bare β-Si3N4(0001), surface N atom (bonded to 2 Si, and to Si of the adsorbate; 0.2 Å below the adsorbate-free surface's top heavy atom) beside intact adsorbed Si(OEt)4, coverage 0.67 per nm² | r²SCAN+rVV10 (remark: the surface is metastable, as it has a lower form; partly dissociated, with a bond stretched by over 18%) | shortest bond length N-Si 1.72 Å | longest bond length N-Si 1.75 Å | bond length N-Si (to the adsorbate) 1.75 Å